Computed values

TaNbCo4 (#216), Mn-on-Co substitution, on 1 of 16 sublattice sites by PBE => a-axis length 6.733 Å, mean distance between the dopant and its 6 nearest neighbours 2.364 Å, relative change in mean atomic volume 0.505 %